First-principles data

## orthorhombic NbPt<sub>2</sub> in Immm, no. 71, Ni-for-Pt substitution (Ni<sub>Pt</sub>), 1 out of 18
DFT-HSE06 results
remark: doubtful: it includes the strain energy of another functional's geometry
substitution energy: 1.00 eV

## cubic Ti<sub>7</sub>GaN<sub>2</sub> in Fm-3m, no. 225, P-for-N substitution (P<sub>N</sub>), 1 out of 8
DFT-PBEsol results
substitution energy: 3.86 eV